formula & system & theory & remark & result \\
\hline
Zn-doped GaSb (F-43m, 5.5×10²⁰ cm⁻³, 3.12% of Ga sites substituted) & periodic array of neutral dopants, at the undoped r2SCAN+rVV10 lattice, no spin-orbit coupling & r2SCAN meta-GGA & not checked against measurements & p/NA 1 \\
InSb (F-43m) with C on 1.56% of the Sb sites (2.3×10²⁰ cm⁻³) & periodic array of neutral dopants, at the undoped r2SCAN+rVV10 lattice, no spin-orbit coupling & r2SCAN meta-GGA & not checked against measurements & p/NA 1 \\
2H-MoTe2 (P63/mmc) with Nb on 2% of the Mo sites (2.6×10²⁰ cm⁻³) & bulk layered crystal, periodic array of neutral dopants, at the undoped r2SCAN+rVV10 lattice, no spin-orbit coupling & TASK on r²SCAN+rVV10 geometries & not checked against measurements & p/NA 1 \\
F-43m phase of GaP with Mg-for-Ga substitution at 6.25% of the Ga positions (doping level 1.5×10²¹ cm⁻³) & periodic array of neutral dopants, at the undoped r2SCAN lattice, no spin-orbit coupling & r2SCAN meta-GGA & not checked against measurements & p/NA 1 \\
Sn-doped InAs (F-43m, 5.6×10²⁰ cm⁻³, 3.12% of As sites substituted) & periodic array of neutral dopants, at the undoped r2SCAN+rVV10 lattice, no spin-orbit coupling & HSE06 on r²SCAN geometries & not checked against measurements & p/NA 1; calculated energy gap of the pure host crystal 0.381 eV \\
2H-WSe2 (P63/mmc) with P on 1% of the Se sites (3.2×10²⁰ cm⁻³) & bulk layered crystal, periodic array of neutral dopants, at the undoped r2SCAN+rVV10 lattice, no spin-orbit coupling & LAK on r²SCAN+rVV10 geometries & not checked against measurements & p/NA 1 \\
C-doped GaSb (F-43m, 5.5×10²⁰ cm⁻³, 3.12% of Sb sites substituted) & periodic array of neutral dopants, at the undoped r2SCAN+rVV10 lattice, no spin-orbit coupling & TASK on r²SCAN geometries & not checked against measurements & p/NA 1 \\
γ-InSe (R3m) with Zn on 2% of the In sites (3.4×10²⁰ cm⁻³) & bulk layered crystal, periodic array of neutral dopants, site beside 3 Se and 1 In (in its layer's lower half, along z), at the undoped r2SCAN+rVV10 lattice, site symmetry 3m, no spin-orbit coupling & r²SCAN on r²SCAN+rVV10 geometries & not checked against measurements; another form is close in energy, and other methods may prefer it & p/NA 1 \\